Calculated properties

When $\mathrm{Al_{Ga}}$ (site 2 of 4) in Ga$_{4}$In$_{4}$SeTe$_{7}$ (Pm, #6) (1 of 8 replaced) is calculated with HSE06+D3(BJ), the computed widest band gap in the vicinity of the Fermi level is 0.937 eV and the computed E$_{gap}$ (HOMO-LUMO) is 0.937 eV. When $\mathrm{Se_{Sb}}$ in Al$_{2}$GaP$_{2}$Sb (Imm2, #44) (1 of 5 replaced) is calculated with PBEsol, the substitution energy E$_{sub}$ is -0.58 eV. When the (110) surface of TiNb (P4/mmm) (7.2 Å film) is calculated with HSE06, the computed bandgap is 0.00 eV. When the (001) SnAuPd$_{3}$ surface (C2/c, #15) (slab thickness = 9.2 Å) is calculated with HSE06 (remark: doubtful: it includes the strain energy of another functional's geometry), the surface energy is 1.07 J/m2.